First-principles data

Q: What does rVV10 give for Br₆In₂Pb (#146) (remark: without LO-TO splitting)?
A: The highest Γ-point phonon frequency is 210 cm⁻¹.